Computed values

[PBE0-D3(BJ)] the gas-phase reaction YCp2(NiPr2) → YCp2 + NiPr2: Y-N bond length to the leaving ligand in the reactant = 2.183 Å, total bond order to the leaving ligand (Wiberg-Mayer analysis) = 0.79, relaxed force constant of the bond that breaks = 195 N/m, QTAIM charge of the leaving ligand in the reactant = -0.70 e, De (frozen fragment geometries) = 364 kJ mol⁻¹
[PBE0-D3(BJ)] gas-phase reaction YCp2(NHtBu) → YCp2 + NHtBu: Y-N bond length to the leaving ligand in the reactant = 2.156 Å, total bond order to the leaving ligand (Wiberg-Mayer analysis) = 0.97, relaxed force constant of the bond that breaks = 211 N/m, QTAIM charge of the leaving ligand in the reactant = -0.67 e, De (frozen fragment geometries) = 385 kJ mol⁻¹
[PBE0-D3(BJ)] the gas-phase reaction YCp3(NH2Me) → YCp3 + MeNH2: Y-N bond length to the leaving ligand in the reactant = 2.524 Å, total bond order to the leaving ligand (Wiberg-Mayer analysis) = 0.35, relaxed force constant of the bond that breaks = 66 N/m, QTAIM charge of the leaving ligand in the reactant = 0.04 e, De (frozen fragment geometries) = 105 kJ mol⁻¹